Calculated properties

| compound | space group | case | method | remark | change in relaxed work of separation per Zr atom (bulk-to-surface segregation energy, negative if embrittling) [eV] | change in relaxed work of separation ΔW_sep/W_sep,0 relative to the pure crystal [%] |
|---|---|---|---|---|---|---|
| Mo | #229 | cleavage along a (100) plane doped with Zr at Mo sites, 2.52 Zr atoms/nm² (1 per 4 primitive surface cells), charge-neutral supercell, cleaved between atomic layers 1.58 Å apart | r2SCAN | this method missed its lab check; r2SCAN probably overstates the clean faces' magnetism | -1.13 | -6.7 |